{"formula": "MoB", "sg": "I41/amd", "case": "(100) surface, 6.2 Å film", "xc": "r2SCAN+SOC", "N(E) within ~0.2 eV of EF [states/eV per atom]": 0.612}
{"formula": "ZrAuAl₂", "sg": "No. 63", "xc": "AM05", "N(E) within ~0.2 eV of EF [states/eV per atom]": 0.634}
{"formula": "Mg₂PtSn", "sg": "No. 194", "xc": "LDA", "N(E) within ~0.2 eV of EF [states/eV per atom]": 0.217}
{"formula": "Ca₂Pd₆Si", "sg": "No. 166", "case": "(0001) facet, 15.1 Å thick", "xc": "HISS", "N(E) within ~0.2 eV of EF [states/eV per atom]": 0.286}
{"formula": "CoNiCu", "sg": "No. 129", "case": "(100) facet, 4.9 Å thick", "xc": "SCAN+rVV10", "N(E) within ~0.2 eV of EF [states/eV per atom]": 0.695, "spin polarization ratio near the Fermi energy [%]": -51.89, "largest atomic spin magnetic moment [μB]": 1.996}
{"formula": "Ti₂NbSi₆", "sg": "No. 21", "case": "(001) facet, 19.7 Å thick", "xc": "LDA", "N(E) within ~0.2 eV of EF [states/eV per atom]": 0.463}
{"formula": "Ti₃Ru", "sg": "No. 123", "case": "(110) facet, 6.4 Å thick", "xc": "HSE", "N(E) within ~0.2 eV of EF [states/eV per atom]": 0.736}
{"formula": "Au4Al", "sg": "Cmmm", "case": "(010) surface, 4.9 Å film", "xc": "MS-B86bl", "N(E) within ~0.2 eV of EF [states/eV per atom]": 0.295}